With PBEsol, we obtain for O4SbTa (space group Pnc2, #30) a maximum zone-centre phonon frequency ω_max of the modelled cell of 803.6 cm-1.
With PBEsol, we obtain for KAgCdSeS (space group P-1) a reciprocal of the direction-averaged inverse hole effective mass of 0.860 m0, a G_VRH of 7.42 GPa, an isotropic Young's modulus in the Voigt–Reuss–Hill (VRH) scheme of 19.83 GPa, a maximum zone-centre phonon frequency ω_max of the modelled cell of 344.4 cm-1, a polycrystalline Poisson's ratio ν (Hill average) of 0.336 and a polycrystalline longitudinal sound velocity of 2.552 km/s.
With MS-PBEl, we obtain for PtRhAl2 (space group I-4m2) a cell volume per atom of 14 Å³ per atom.
Calculations on Na2O4Te (space group I-42m, #121) with LDA yield a bulk modulus K of 25 GPa.